DFT results

F on O's site next to Ga on Zr's site in monoclinic ZrO2 in P21/c (charge -2, on the O site with 3 Zr at 2.05 to 2.16 Å, atom: Ga with 5 O at 2.05 to 2.62 Å and 1 F at 2.34 Å, part of the defect) was studied in r²SCAN ΔSCF (remark: such values missed their lab check, which had only other elements), where its Ga 2p XPS chemical shift vs. Ga on the Zr site (q = -1) equals -2.16 eV, its initial-state component of the Ga 2p XPS chemical shift, referenced to gallium substituting for zirconium in the -1 charge state equals -1.73 eV and its core-hole screening contribution to the Ga 2p binding-energy shift with respect to substitutional Ga_Zr with charge -1 equals -0.43 eV. Within r²SCAN ΔSCF on HSE06 geometries, a Ga atom (bonded to 4 O at 1.82 to 1.95 Å; 3.2 Å from the defect's centre; 3.3 Å into the amorphous InGaZnO4 from the interface) at an O vacancy with 2 N in place of 2 O beside it (charge +2; 1.1 Å into the amorphous InGaZnO4 from the interface) in a stack of amorphous InGaZnO4 with an amorphous SiO2 overlayer (remark: atoms' shifts narrowly missed their lab check; one small model of the interface; includes a wider rearrangement of the stack; an unsure alignment) is found to have a Ga 2p core-electron binding energy shift (ΔCEBE), zeroed at the interior average of the amorphous InGaZnO4 film without the defect of 0.59 eV. A Ga atom (with a share of the trapped electrons; neighbours O at 1.87, 1.88 and 1.88 Å; nearest metal Ga at 2.40 Å; 2.48 Å from the defect) at an O vacancy holding one H (charge -1; as H on metal; the missing O was bonded to 1 In and 2 Ga; nearest metals Ga at 1.7 Å, Ga at 2.1 Å, Ga at 2.5 Å, In at 3.2 Å and In at 3.4 Å) in amorphous 1:2:1 indium-gallium-zinc oxide was studied in r²SCAN ΔSCF (remark: not checked against measurements; a learned potential made the glass; metals trap two of the electrons, and in HSE06 such forms are almost never as stable as charge +1; includes a lasting rearrangement of the glass; without the cell's charged background, about 0.2 eV higher per unit of positive charge), where its ΔBE(Ga 2p) relative to the Ga mean in the defect-free film equals -0.87 eV. A Ga atom (with a share of the trapped electrons; neighbours O at 1.89, 1.95 and 2.00 Å; nearest metal Ga at 2.48 Å; 1.83 Å from the defect) at an O vacancy holding one H (charge -1; as H on metal; the missing O was bonded to 3 Ga; nearest metals Ga at 1.5 Å, Ga at 1.8 Å, Ga at 2.2 Å, Ga at 3.3 Å and Ga at 3.4 Å) in amorphous Ga2O3 was studied in HSE06 ΔSCF on r²SCAN geometries (remark: not checked against measurements; a learned potential made the glass; metals trap two of the electrons; without the cell's charged background, about 0.2 eV higher per unit of positive charge), where its ΔBE(Ga 2p) relative to the Ga mean in the defect-free film equals -0.74 eV. Within r²SCAN ΔSCF, a Ga atom (neighbours O at 1.82, 1.89, 2.00 and 2.20 Å; H at 1.64 Å; nearest metal In at 3.00 Å; 1.64 Å from the defect) at an O vacancy with one H 2.0 Å away (charge -1; as H on metal; the missing O was bonded to 3 In; the metals nearest to the vacant site are In at 1.7 Å, In at 1.7 Å, In at 2.2 Å, Ga at 3.6 Å and Ga at 3.6 Å) in amorphous 3:1:2 indium-gallium-zinc oxide (remark: not checked against measurements; a learned potential made the glass; metals trap two of the electrons, and in HSE06 such forms are almost never as stable as charge +1; without the cell's charged background, about 0.2 eV higher per unit of positive charge) is found to have a ΔBE(Ga 2p) relative to the Ga mean in the defect-free film of -0.30 eV. A Ga atom (with a share of the trapped electrons; neighbours O at 1.89, 1.94 and 1.95 Å; nearest metal Ga at 2.60 Å; 2.54 Å from the defect) at interstitial H (charge -1; as a hydroxyl; nearest metals Ga at 2.4 Å, Ga at 2.4 Å, Ga at 2.5 Å, In at 2.6 Å and Ga at 2.8 Å) in amorphous 1:4:1 indium-gallium-zinc oxide was studied in LAK ΔSCF on r²SCAN geometries (remark: not checked against measurements; a learned potential made the glass; metals trap two of the electrons, and in HSE06 such forms are almost never as stable as charge +1; includes a lasting rearrangement of the glass; without the cell's charged background, about 0.2 eV higher per unit of positive charge), where its ΔBE(Ga 2p) relative to the Ga mean in the defect-free film equals -0.20 eV. Within HSE06 ΔSCF on r²SCAN geometries, the nearest metal to an H on metal at an O vacancy holding two H (charge +2) in amorphous In-Ga-O with In:Ga = 2:1 (remark: not checked against measurements; a learned potential made the glass; without the cell's charged background, about 0.2 eV higher per unit of positive charge; some sites include a lasting rearrangement of the glass) is found to have a mean shift in Ga 2p core-electron binding energy (ΔCEBE) across 5 sites where the atom is gallium, measured from that element's average in the defect-free film of 0.32 eV, a minimum Ga 2p core-level binding-energy shift over 5 Ga sites (relative to the Ga mean in the defect-free film) of 0.01 eV and a highest gallium 2p binding-energy shift among the 5 sites occupied by gallium, with that element's mean in the defect-free film taken as zero of 0.64 eV. Within PBEsol ΔSCF on r²SCAN geometries, substitutional O on the As site neighboring antisite Ga on the As sublattice in zinc-blende gallium(III) arsenide (charge -1, atom: Ga with 4 Ga at 2.34 to 2.41 Å, part of the defect) (remark: such values missed their lab check, which had only other elements; one k-point can split like atoms by about 0.3 eV) is found to have a Ga 2p binding energy shift with respect to the pristine bulk of -1.61 eV. A Ga atom (bonded to 1 O at 1.90 Å and 3 N at 1.91 to 1.94 Å; bonded to the added O; 1.4 Å into the Al0.25Ga0.75N from the interface at the N face (000-1) of Al0.25Ga0.75N) at an N dangling bond (backed by two Ga and one Al) with O in place of the N (charge 0; 1.1 Å into the Al0.25Ga0.75N from the interface at the N face (000-1) of Al0.25Ga0.75N) in a stack of SiO2 on polar Al0.25Ga0.75N surfaces was studied in r²SCAN ΔSCF on HSE06 geometries (remark: atoms' shifts narrowly missed their lab check; one small model of the interface), where its Ga 2p binding energy shift with respect to the same atom without the defect equals 0.27 eV. A Ga atom (with a share of the trapped electrons; neighbours O at 1.87, 1.95 and 1.96 Å; nearest metal In at 2.66 Å; 1.62 Å from the defect) at an O vacancy with one H 2.3 Å away (charge -1; as H on metal; the missing O was bonded to 1 In, 1 Ga and 1 Zn; the metals nearest to the vacant site are Ga at 1.6 Å, In at 1.8 Å, Zn at 2.6 Å, Zn at 2.9 Å and Ga at 3.4 Å) in amorphous 2:1:1 indium-gallium-zinc oxide was studied in HSE06 ΔSCF on r²SCAN geometries (remark: not checked against measurements; a learned potential made the glass; metals trap two of the electrons, and in HSE06 such forms are almost never as stable as charge +1; without the cell's charged background, about 0.2 eV higher per unit of positive charge), where its ΔBE(Ga 2p) relative to the Ga mean in the defect-free film equals -0.47 eV. A Ga atom (bonded to 3 N at 1.90 to 1.94 Å and 1 S at 2.25 Å; bonded to the added S; 1.6 Å into the GaN from the interface at the N face (000-1) of GaN) at an N dangling bond (backed by three Ga) with S in place of the N (charge 0; 0.6 Å into the GaN from the interface at the N face (000-1) of GaN) in a stack of Al2SiO5/GaN(0001) stack was studied in PBEsol ΔSCF on HSE06 geometries (remark: atoms' shifts narrowly missed their lab check; one small model of the interface), where its Ga 2p core-level shift relative to the mean binding energy inside defect-free GaN equals -0.08 eV, its initial-state part of ΔE_B(Ga 2p) w.r.t. the mean E_B of interior sites in GaN with the defect absent equals 0.00 eV and its core-hole relaxation part of the Ga 2p chemical shift with respect to the mean line inside the defect-free GaN equals -0.08 eV. The metal atom (of those within 4 Å) whose 1s level changes most at an O vacancy (charge +2) in amorphous In-Ga-O with In:Ga = 3:1 was studied in r²SCAN ΔSCF (remark: not checked against measurements; a learned potential made the glass; without the cell's charged background, about 0.2 eV higher per unit of positive charge; some sites aren't minima in HSE06; some sites include a lasting rearrangement of the glass), where its mean shift in Ga 2p core-electron binding energy (ΔCEBE) across 8 sites where the atom is gallium, measured from that element's average in the defect-free film equals 0.14 eV, its minimum Ga 2p core-level binding-energy shift over 8 Ga sites (relative to the Ga mean in the defect-free film) equals -0.62 eV, its highest gallium 2p binding-energy shift among the 8 sites occupied by gallium, with that element's mean in the defect-free film taken as zero equals 0.55 eV, its avg. ΔBE(Ga 2p) (5 sites bonded to 4 O, vs. mean Ga BE of the defect-free film) equals 0.16 eV, its avg. ΔBE(Ga 2p) (3 sites bonded to 5 O, vs. mean Ga BE of the defect-free film) equals 0.12 eV and its mean shift in In 3d core-electron binding energy (ΔCEBE) across 27 sites where the atom is indium, measured from that element's average in the defect-free film equals 0.38 eV. A Ga atom (neighbours O at 1.90, 1.91 and 1.93 Å; H at 1.54 Å; nearest metal Ga at 2.86 Å; 1.54 Å from the defect) at interstitial H (charge -1; as H on metal; nearest metals Ga at 1.5 Å, Ga at 3.0 Å, Ga at 3.0 Å, Ga at 3.2 Å and Ga at 3.3 Å) in amorphous In-Ga-O with In:Ga = 1:5 was studied in r²SCAN ΔSCF (remark: not checked against measurements; a learned potential made the glass; usually not the lowest form at this charge; without the cell's charged background, about 0.2 eV higher per unit of positive charge), where its ΔBE(Ga 2p) relative to the Ga mean in the defect-free film equals -0.17 eV. A Ga atom (neighbours O at 1.83, 1.84, 1.92 and 2.01 Å; H at 1.79 Å; nearest metal Ga at 2.99 Å; 1.79 Å from the defect) at an O vacancy with one H 2.1 Å away (charge -1; as H on metal; the missing O was bonded to 1 In and 3 Zn; the metals nearest to the vacant site are Zn at 1.6 Å, Zn at 1.9 Å, In at 2.0 Å, Zn at 2.7 Å and Zn at 3.3 Å) in amorphous 3:1:1 indium-gallium-zinc oxide was studied in LAK ΔSCF on r²SCAN geometries (remark: not checked against measurements; a learned potential made the glass; it may ionize in a larger cell; metals trap two of the electrons, and in HSE06 such forms are almost never as stable as charge +1; without the cell's charged background, about 0.2 eV higher per unit of positive charge), where its ΔBE(Ga 2p) relative to the Ga mean in the defect-free film equals -0.30 eV. A random atom in amorphous 2:3:1 indium-gallium-zinc oxide (defect-free) was studied in r²SCAN ΔSCF (remark: not checked against measurements; a learned potential made the glass), where its Ga 2p BE shift vs. the defect-free film's Ga mean (average of 16 sites) equals 0.09 eV, its Ga 2p core-level shift (CLS) from the mean Ga 2p BE of the defect-free film, minimum across 16 sites equals -0.46 eV, its XPS binding-energy shift of Ga 2p from the gallium average in the defect-free film (highest value among 16 sites) equals 0.50 eV, its site-to-site variation (1σ) in the Ga 2p core-level shift across 16 sites equals 0.28 eV, its avg. ΔBE(Ga 2p) (12 sites bonded to 4 O, vs. mean Ga BE of the defect-free film) equals 0.07 eV and its avg. ΔBE(Ga 2p) (4 sites bonded to 5 O, vs. mean Ga BE of the defect-free film) equals 0.15 eV. Within HSE06 ΔSCF on r²SCAN geometries, a Ga atom (neighbours O at 1.81, 1.82, 1.85 and 1.87 Å; nearest metal Ga at 3.14 Å; 2.42 Å from the defect) at interstitial H (charge +1; as a hydroxyl; nearest metals Ga at 2.4 Å, Ga at 2.5 Å, In at 3.0 Å, Ga at 3.2 Å and Ga at 3.3 Å) in amorphous In-Ga-O with In:Ga = 1:2 (remark: not checked against measurements; a learned potential made the glass; includes a lasting rearrangement of the glass; without the cell's charged background, about 0.2 eV higher per unit of positive charge) is found to have a ΔBE(Ga 2p) relative to the Ga mean in the defect-free film of 0.24 eV.